Simulation summary

CoSi2 in Fm-3m, free-standing 3.1 nm thick (100) film, 23 atomic layers, both faces Si-terminated, 300 K, current along [011] by r2SCAN (remark: not checked against measurements) => Sharvin conductance per unit width 31.4 G₀/nm, ballistic conductance per unit cross-sectional area 0.784 ×10¹⁵ S/m², (G_bal/A)/(G_bal/A)_bulk 0.982, (σ/τ)/(σ/τ)_bulk at equal constant τ 0.878
Si (elemental silicon) in Fd-3m, no. 227, periodically ordered alloy containing 1 Ge_Si per 16 Si lattice sites, charge-neutral Si15Ge cell with F-43m symmetry, sheared on the (111) plane in the [11-2] direction, remaining stresses relaxed to zero by r2SCAN => true shear stress at a shear strain of 21% 8.05 GPa, true shear stress at a shear strain of 24.5% 8.48 GPa, true shear stress at a shear strain of 28% 8.83 GPa, true shear stress at a shear strain of 31.5% 9.05 GPa, true shear stress at a shear strain of 33.2% 9.07 GPa, true shear stress at a shear strain of 34.1% 9.04 GPa
a free-standing (101) film of 8 cation layers cut from polar orthorhombic (Pca21) Hf0.5Zr0.5O2, polar axis c, Hf and Zr in alternate planes, with 1 H2O taken up on each face per 37 Å² cell by r2SCAN on r2SCAN+rVV10 geometries (remark: the same calculation in r2SCAN+rVV10 missed its lab check; includes the effect of the field from its faces' net charge; it may have no barrier to the lower form; only metastable) => ΔE_ads per H2O vs. the bare slab (exothermic if negative) -2.337 eV
the reaction N2H4* → 2 NH2* on Mo(110) precovered with 6.2 Br per nm², 1.12 nm² cell by r2SCAN+rVV10//rev-vdW-DF2 (remark: the same calculation in rev-vdW-DF2 missed its lab check on clean surfaces' barriers) => E_a from the adsorbed reactant 0.67 eV, E_a,rev (from separately adsorbed products) 3.34 eV, change in apparent activation energy relative to the clean surface, both measured from the gas phase 0.53 eV
gaseous ethylenediamine, N atom (bonded to 2 H and C; N-C 1.47 Å), isolated molecule by RPBE ΔSCF on r2SCAN+rVV10 geometries => nitrogen 1s ionisation energy referred to the vacuum level and calibrated against one measured line 404.93 eV, shift in N 1s core ionisation energy relative to nitrogen attached to 3 H in NH3 gas -0.59 eV
Pd-Al compound Pd2Al3 in P-3m1, no. 164, Al-rich by 0.2 at.% by r2SCAN + dilute-defect thermodynamics (remark: this method missed its lab check on diffusion in compounds; a lower path may exist) => Q_eff ⊥ c (300 °C, Al antisite-vacancy pair, formation + migration) 2.50 eV, Q_eff ⊥ c (300 °C, Pd antisite-vacancy pair, formation + migration) 6.22 eV, total effective activation energy for diffusion perpendicular to the c axis by vacancy pairs (divacancies) at 300 °C, formation plus migration 3.98 eV
4H-carborundum, C vacancy next to As at the Si position (V_C–As_Si), 4H polytype, charge +2, spin 1/2, on the hexagonal site of C and the hexagonal site of Si, about C3v symmetry, nucleus: Si with 4 C at 1.87 to 1.90 Å, 3.15 Å from the atom with the most spin, mean of 3 alike by HSE06 (remark: the isotropic part lacks core polarization) => ²⁹Si A-tensor principal component of least magnitude -8.67 MHz, intermediate-magnitude principal value of the ²⁹Si hyperfine tensor -8.99 MHz, ²⁹Si A-tensor eigenvalue of greatest magnitude -14.6 MHz
amorphous In-Ga-Zn oxide (In:Ga:Zn = 2:1:1), H atom (neighbours Ga at 1.58 Å (which has 3 O), Zn at 1.65 Å (2 O); nearest O at 2.28 and 2.39 Å; H at 2.25 Å) at an O vacancy holding two H (charge 0; as two H on metals; the missing O was bonded to 1 In, 1 Ga and 1 Zn; nearest metals Zn at 1.5 Å, Ga at 2.0 Å, In at 2.2 Å, Ga at 2.8 Å and Zn at 3.7 Å) by r2SCAN (remark: such values missed their lab check, which had only other elements; a learned potential made the glass) => C_Q (e²qQ/h) of ²H 0.089 MHz, electric field gradient asymmetry parameter 0.26
cleavage of the Ge-H bond in GeH(GeH3)2-H (Ge cluster model) by aqueous HF2⁻, 2 additional explicit water molecules, 1 M etchant, direct pathway without adduct formation by LC-ωPBE-D3(BJ)/SMD//B3LYP-D4 (remark: this method missed its lab check; ωB97M-V's barriers for Ge and SiGe are far above those from measured etch rates) => ΔG‡ at 25 °C (maximum rise in G from the reactants or any prior minimum) 138.4 kJ mol⁻¹, log10 k (Eyring, per bond, k in s⁻¹, 25 °C, 1 M etchant) -11.5
a-SiO2/a-InGaZnO4 interface with a nearby oxygen vacancy, 0.3 Å deep in a-SiO2, measured from interface 1 by HISS (remark: one site in one model; one charge is only metastable; a nearby site is lower; a lower state of another sort isn't counted; the same calculation in HSE06 missed its lab check) => (+2/+1) charge transition level above the a-InGaZnO4 VBM 3.62 eV
aqueous cleavage of the Zn-O bond of Zn(OH)(H2O)2-OZn(OH)(H2O)2 (a cluster model of an oxide of In, Ga, Zn or Sn, such as IGZO or ITO) by water, hydrolytic cleavage in neat water with 3 additional explicit waters by ωB97M-V/SMD//B3LYP-D4 (remark: this method missed its lab check; includes the metal's uptake of water; the metal may hold too few waters; forms with a further bridge, which can be much lower, were left out) => Gibbs energy change ΔG for forming the prereaction complex from the separated reactants at 25 °C -8.4 kJ mol⁻¹, Gibbs energy of activation Δ‡G from separated reactants (zinc–oxygen bond cleavage, T = 25 °C) 25.1 kJ mol⁻¹, ΔG_PC relative to isolated reactants (T = 25 °C) 3.2 kJ mol⁻¹
a-HfO2 slab with 6.7 surface OH per nm², reaction O-H* + WCl5 → O-WCl4* + HCl, cell footprint 1.19 nm² by HSE06-D3(BJ)//r2SCAN+rVV10 (remark: r2SCAN+rVV10 missed its lab check on barriers; a higher saddle may lie on the way; one patch of a glass that a learned potential made; other bonds change too; the saddle may be that of another motion) => transition-state energy referenced to the reactants at infinite separation -2.45 eV
amorphous SiO2 dried to 1.4 free OH per nm², with strained Si atoms exposed, reaction Si3H8 → SiH2(SiH3)* + SiH3* (opening one of the surface's Si-O bonds), cell footprint 1.45 nm² by optB88-vdW//r2SCAN+rVV10 (remark: not checked against measurements; one patch of a glass that a learned potential made; the slab has a lower form) => reaction energy from the separated reactants to the adsorbed products -1.47 eV
wurtzite GaN with compensating vacancies on 4.17% of the cation sites and compensating vacancies on 4.17% of the N sites, stress-free, Ga46N46 cell by r2SCAN+rVV10 => effective coordination number (ECN) of Ga 3.8, average bond length of Ga 1.934 Å, effective coordination number (ECN) of N 3.8, average bond length of N 1.934 Å
LaPd2Si2 in I4/mmm, r2SCAN structure by PBEsol + Boltzmann transport with a constant mean free path (remark: not checked against measurements) => three-axis-averaged transverse orbital Δρ/ρ(0) at Bℓ = 100 T nm (ℓ the mean free path) 0.78 %, three-axis-averaged transverse orbital Δρ/ρ(0) at Bℓ = 1000 T nm (ℓ the mean free path) 21 %, longitudinal orbital magnetoresistance Δρ/ρ at Bℓ = 100 T nm, averaged over three axes 0.25 %, longitudinal orbital magnetoresistance Δρ/ρ at Bℓ = 1000 T nm, averaged over three axes 9.6 %
gaseous Al2(C6H11O)2Cl4 in the saturated vapor over solid Al2(C6H11O)2Cl4 (C6H11O has SMILES [O-]C1CCCCC1), molecular crystal, space group P-1, Z = 1 in the primitive cell by PBE0-D4//rev-vdW-DF2 (remark: the same calculation in rev-vdW-DF2 missed its lab check on differences between like compounds; melting and decomposition are ignored; this method overstates metal-organics' vapor pressures, on average over tenfold) => mol. frac. at temp. where VP is 1 Torr 1
Cp adlayer on Si-terminated NiSi2(111), 1.15 nm² of surface per periodic cell by r2SCAN+rVV10//rev-vdW-DF2 (remark: not checked against measurements) => E_f per adsorbate at 0.9 nm⁻² (average, referenced to CH4(g) and H2(g)) 5.86 eV, E_f per adsorbate at 1.7 nm⁻² (average, referenced to CH4(g) and H2(g)) 5.92 eV, E_f per adsorbate at 2.6 nm⁻² (average, referenced to CH4(g) and H2(g)) 6.08 eV, E_f per adsorbate at 3.5 nm⁻² (average, referenced to CH4(g) and H2(g)) 6.16 eV, E_f per adsorbate at 4.3 nm⁻² (average, referenced to CH4(g) and H2(g)) 6.35 eV, E_f per adsorbate at 5.2 nm⁻² (average, referenced to CH4(g) and H2(g)) 6.48 eV
polar orthorhombic (Pca21) ZrO2, (101) film, equibiaxial strain -2%, single domain, long axis labelled 1, polarization axis labelled 3 with its sense taken from the fluorite parent by r2SCAN+rVV10 => clamped-ion piezoelectric coefficient e33 0.66 C m⁻², e33 − e33^(0), with e33^(0) the clamped-ion term -2.68 C m⁻², clamped-ion elastic modulus C33 434 GPa
atomic F adsorbed on Si-terminated C49-TiSi2(021) (axes a < c < b) by detailed balance with unit sticking on rev-vdW-DF2 (remark: this method missed its lab check on binding energies) => log₁₀ of the desorption rate coefficient in s⁻¹ at 200 °C -40.4, log₁₀ of the desorption rate coefficient in s⁻¹ at 300 °C -30.8, log₁₀ of the desorption rate coefficient in s⁻¹ at 400 °C -24.0
fluorinated wurtzite ZnO(10-10), with 11.9 F per nm², O atom (in ClMoO2; bonded to Mo) of reacted MoO2Cl2 (split into ClMoO2 (on F, O and Zn) and Cl (on Zn)), adsorbate coverage of 0.75 per nm² by PBEsol ΔSCF on r2SCAN+rVV10 geometries (remark: not checked against measurements; the surface is metastable, as it has a lower form; other products may be lower; less sure, as electrons probably drifted into a level that the hole pulls down) => O 1s binding energy shift relative to O bonded to Mo in gas-phase MoO2Cl2 -0.66 eV
H-covered silicon (001) surface with 2×1 periodicity, apart from the reaction site, containing one Ge atom in the nearest like top-layer site not bonded to the reaction site, reaction SiH2Cl2(g) → SiH2Cl* + Cl* (dissociative adsorption) at the two atoms of one dimer (bare Si and bare Si), cell cross-section 2.36 nm² parallel to the surface by transition-state theory on HSE06-D3(BJ)//r2SCAN+rVV10 (remark: r2SCAN+rVV10 missed its lab check on barriers) => base-10 logarithm of the per-site rate (s⁻¹, per free site) of barrier crossing from the gas at 1 Torr and 400 °C 4.5, base-10 logarithm of the per-site rate (s⁻¹, per free site) of barrier crossing from the gas at 1 Torr and 600 °C 3.8, base-10 logarithm of the per-site rate (s⁻¹, per free site) of barrier crossing from the gas at 1 Torr and 800 °C 3.4, base-10 logarithm of the per-site rate (s⁻¹, per free site) of barrier crossing from the gas at 1 Torr and 1000 °C 3.2
cubic diindium trioxide, In vacancy next to Ga at the In position (V_In–Ga_In), charge 0, spin 1/2, on the In site with 6 O at a mean 2.19 Å and the In site with 6 O at a mean 2.19 Å, about C1 symmetry, nucleus: In with 6 O at 2.10 to 2.47 Å, 3.33 Å from the atom with the most spin by PBEsol on HSE06 geometries => ¹¹⁵In nuclear quadrupole coupling constant 267 MHz, Voronoi spin population of the atom 0.000 electrons
amorphous Si3N4 with 4.3 NH2 and 4.3 NH per 100 Å² versus amorphous SiO2 with 4.1 OH per 100 Å², initial uptake of HfI4 with no inhibitor, partial pressure of the precursor: 10 Pa by transition-state theory on HSE06-D3(BJ)//r2SCAN+rVV10 (no better than guessing on published processes) (remark: r2SCAN+rVV10 missed its lab check on sticking probabilities; first steps on ideal surfaces, not a film's selectivity; one patch of a glass that a learned potential made; the reference surface relaxed to a lower form; the slab has a lower form; this approach missed its lab check on selectivity; uptake on Si3N4 may be too high) => log10[uptake rate on Si3N4 / uptake rate on SiO2] at 150 °C 0.0, log10[uptake rate on Si3N4 / uptake rate on SiO2] at 250 °C 0.0, log10[uptake rate on Si3N4 / uptake rate on SiO2] at 350 °C 0.0
NiSi in Pnma, Cu migration by the vacancy mechanism, on Ni's site, paired with a vacancy of Ni, axes b < a < c by RPBE on r2SCAN geometries (remark: the same calculation in r2SCAN missed its lab check) => extrinsic diffusion activation energy (fixed vacancy concentration) 2.14 eV
gaseous GeH3(NH2)⁺, doublet, cation of: aminogermane by ωB97X-D3(BJ) => ZPE correction 1.300 eV, harmonic frequency of the softest vibrational mode 79 cm^-1, harmonic wavenumber of the highest-frequency mode 3550 cm^-1
gaseous Ir(hfac)3, hfac: hexafluoroacetylacetonato by PBE0-D3(BJ) => magnitude of the dipole moment 0.01 D, HOMO level -7.70 eV, calculated E_gap (HOMO-LUMO) 4.42 eV, ZPE correction to the electronic energy 541.2 kJ mol⁻¹, standard molar entropy at 298 K 915 J/(mol K), strongest IR band position (harmonic) 1246 cm^-1
reaction (Cp)* → cyclo[CCHCHCHCH]* + H* on Rh(111) precovered with 3.0 I per nm², 1.01 nm² of surface per periodic cell by rev-vdW-DF2 (remark: this method missed its lab check on clean surfaces' barriers) => E_a from the adsorbed reactant 1.19 eV, E_a,rev (from separately adsorbed products) 0.49 eV, change in apparent activation energy relative to the clean surface, both measured from the gas phase 0.22 eV
low-density amorphous InGaZnO4 (5.53 g/cm³) with one O atom replaced by Cl, where the removed O had bonds to Zn (2.07 and 2.17 Å) and In (2.09 and 2.15 Å) by r2SCAN (remark: a learned potential made the glass; not checked against measurements; one site in one model) => reaction energy for filling the oxygen vacancy with ½Cl2 (charge state 0 → +1, Fermi level at the CBM, negative if favorable) -2.05 eV, reaction energy for filling the oxygen vacancy with ½Cl2 (charge state +2 → +1, Fermi level at the CBM, negative if favorable) -1.77 eV
amorphous Ta2O5 with 4.7 OH per nm², reaction [C4H9O3P]H* + Hf(NMe2)4 → [C4H9O3P]Hf(NMe2)3* + HNMe2 (Hf(NMe2)4 = tetrakis(dimethylamido)hafnium) at a full inhibitor layer of butylphosphonic acid (bound by BuPO3H2 + OH* → PC4H10O3* + H2O; 4.7 per nm²), less one molecule per cell,, 1.27 nm² cell, gas at 10 Pa by transition-state theory on rev-vdW-DF2//r2SCAN+rVV10 (remark: not checked against measurements; one patch of a glass that a learned potential made; the reference layer relaxed to a lower form; the slab has a lower form; with estimated vibrations) => log10 of the surface reaction rate constant relative to the adsorbed state, k in s⁻¹, T = 250 °C 11.1, log k_b (base 10, backward reaction, s⁻¹) at 250 °C 5.4, log10 of the reaction probability at 250 °C -2.1
p-OSG (SiCOH) with 2 CH3 per 3 Si (cell composition Si27C18O45H54), reaction Si-O + NH3 → Si-NH2 + H-O of one molecule with one Si-O bond, scission of a representative 1.62 Å bond, with 3 O and 1 C around the attacked silicon and 2 Si subtending 141° at the leaving oxygen by r2SCAN+rVV10 (remark: this method missed its lab check on reaction energies; the glass is a bond-switching model) => energy of the product minus that of the free molecule plus the empty glass 0.59 eV
unimolecular decomposition MoH2F⁻ → H⁻ + MoHF in vacuum by ωB97M-V//ωB97X-D3(BJ) (remark: not checked against measurements) => 0 K dissociation energy 3.24 eV
Hf on Mo's site beside an adatom of H in free-standing monolayer 2H-MoS2 by HSE06 (remark: the same atoms are lower as another defect; such sites, shapes and spins missed their lab check) => distance from Hf to the nearest S atom, charge state q = +1 2.46 Å, Bader charge on Hf (q = +1) 1.99 e, distance from H to the nearest S atom, charge state q = +1 1.35 Å, elevation of the hydrogen atom above the sheet's outer plane of atoms with charge +1 1.27 Å, Bader charge on H (q = +1) 0.10 e, net spin magnetic moment (q = 0) 1 Bohr magnetons